At the r2SCAN+rVV10 level, CsSn15Te15I (space group P1, no. 1) shows a net spin moment of 0.00 μB/atom.